Calculated properties

Calculations on BeSn2F6 (C2/c, #15) with r2SCAN+rVV10 yield a calculated direct gap E_g,dir with spin-orbit coupling included of 4.59 eV.

Calculations on KSn2(AsO4)3 (R-3c, #167) with DFT-r2SCAN yield a pressure derivative of the band gap of 101 meV/GPa, a calculated derivative of the band gap with respect to ln V of -11.0 eV, a calculated a_V (lowest direct gap) of -11.0 eV and a bulk modulus −V(∂P/∂V) of 109 GPa.

Calculations on Y3Sc7 (C2/m, #12) with DFT-r2SCAN yield a NN Y–Sc separation of 3.33 Å and a distance between nearest scandium atoms of 3.35 Å.

With DFT-r2SCAN, we obtain for UFe2B6 (Immm) a ρ × λ (worst axis) of 21.5 ×10⁻¹⁶ Ω m².